Calculations on O vacancy with 2 added H atoms near the amorphous SiO2/amorphous InGaZnO4 interface (z = 5.6 Å into amorphous SiO2, with z = 0 at interface 1) with r2SCAN meta-GGA (remark: one site in one model; the passivant doesn't stay bonded at the defect; binding against interstitial H probably comes from the glass's unlike sites, not an attraction; includes a wider rearrangement of the stack; an unsure charge correction; not checked against measurements) yield an Eb (positive = bound) vs. 2 isolated interstitial H atoms 4.1 Å into a-SiO2, EF at midgap of a-InGaZnO4 of 1.44 eV.